DFT results

Within r2SCAN+rVV10//rev-vdW-DF2, scission of surface-bound CCC into surface-bound C2 and a carbon adatom on Ru(0001) (remark: not checked against measurements) is found to have a reaction energy for separately adsorbed reactants and products of -0.40 eV.
Within optB88-vdW//rev-vdW-DF2, the reaction acac* + H2O* → Hacac* + OH* on Mo(110) (Hacac: acetylacetone (enol), acac: acetylacetonate) (remark: not checked against measurements) is found to have a reaction energy for separately adsorbed reactants and products of -0.09 eV.